Calculated properties

When wurtz-stannite Ag2ZnSiS4 (110) (10.0 Å film) is calculated with DFT (r2SCAN), the ionization energy is 5.79 eV. When Cs2RhF4Cl2 (100) [I4/mmm] (10.4 Å film) is calculated with HSE03, the ionization energy is 7.34 eV.